* MgLaNS (Pmc21): r2SCAN electron effective mass 0.40 electron masses
* Mg$_{8}$S$_{6}$TeSe (I$\bar{4}$2m, No. 121): LDA electron effective mass 0.25 electron masses
* Cs$_{2}$K$_{2}$ZnBi$_{2}$ (R$\bar{3}$m, No. 166): LDA electron effective mass 0.19 electron masses
* Sb$_{4}$TeSe$_{5}$ (Cm, No. 8): r2SCAN+D3(BJ) (remark: doubtful: the gap is so narrow that the bands may be inverted) electron effective mass 0.37 electron masses
* HgVO$_{3}$ (P$\bar{1}$, No. 2): HSE06+D3(BJ) electron effective mass 1.33 electron masses
* Cd4SeSTe2 (I-4): TASK electron effective mass 0.15 electron masses
* HgSnSe (P3m1, No. 156): rSCAN (remark: doubtful: the gap is so narrow that the bands may be inverted) electron effective mass 0.23 electron masses
* Ba$_{2}$Bi$_{2}$O$_{2}$Te$_{3}$ (C2/m, No. 12): r2SCAN (remark: doubtful) electron effective mass 0.28 electron masses
* Al$_{5}$AsSb$_{4}$ (Imm2, No. 44): HSE12s+SOC electron effective mass 0.38 electron masses
* Pb2CdO2I2 (C2/m), sheet, 2 layers: r2SCAN electron effective mass 0.35 electron masses
* BaCaAg2TeSF2 (Imm2): PBEsol+D3(BJ) electron effective mass 0.26 electron masses
* HfPt$_{2}$S$_{2}$Se$_{4}$ (C2/m, No. 12): r2SCAN+D3(BJ) (remark: doubtful) electron effective mass 0.74 electron masses
* Ga$_{3}$AlAs$_{4}$ (Fmm2, No. 42): PBEsol electron effective mass 0.05 electron masses
* Nb$_{2}$Mo$_{2}$O$_{11}$ (R$\bar{3}$m, No. 166), two-dimensional crystal, thickness 1 layer: mTASK electron effective mass 0.58 electron masses
* Pb3CdSSe3 (Imm2): HSE06 (remark: doubtful) electron effective mass 0.19 electron masses
* GaTaO$_{4}$ (I4$_{1}$md, No. 109): HSE06 electron effective mass 0.85 electron masses
* Cd$_{3}$HgSe$_{3}$S (Amm2, No. 38): HSE06 electron effective mass 0.09 electron masses
* InGa$_{3}$TeSe$_{2}$S (Pm, No. 6): rev-vdW-DF2 electron effective mass 0.10 electron masses
* PbSi$_{2}$Ge$_{2}$O$_{9}$ (Ama2, No. 40): PBEsol electron effective mass 0.83 electron masses
* Mg2Ga2S5 (P-3m1): r2SCAN+rVV10 electron effective mass 0.23 electron masses
* MgSi$_{2}$O$_{5}$ (Cmcm, No. 63): r2SCAN electron effective mass 0.45 electron masses
* In$_{2}$NbVO$_{8}$ (I$\bar{4}$, No. 82): r2SCAN (remark: doubtful) electron effective mass 1.70 electron masses
* La$_{6}$BiSbO$_{6}$ (Cm, No. 8): r2SCAN electron effective mass 0.86 electron masses
* Cu$_{2}$SnSSe$_{2}$ (Cmc2$_{1}$, No. 36): HSE06 electron effective mass 0.08 electron masses
* Y4TeSSe4 (Cm): mBEEF electron effective mass 0.46 electron masses
* Bi2PoSe2 (R3m), sheet, 2 layers: r2SCAN+rVV10 electron effective mass 0.09 electron masses
* NaHgPS$_{4}$ (I$\bar{4}$, No. 82): HISS electron effective mass 0.44 electron masses
* ZrTeHI (R3m, No. 160), two-dimensional crystal, N = 2 layers: HSE06+D3(BJ) electron effective mass 1.19 electron masses
* Ag$_{2}$In$_{2}$GeO$_{6}$ (C2/m, No. 12): PBEsol electron effective mass 0.40 electron masses
* CaYO2Cl (C2/m): r2SCAN electron effective mass 0.46 electron masses
* Rb$_{4}$IrO$_{4}$ (I4/m, No. 87): PBEsol (remark: not the ground state; doubtful: the gap is so narrow that the bands may be inverted) electron effective mass 3.71 electron masses
* KLi2F3 (I4/mmm): r2SCAN electron effective mass 0.62 electron masses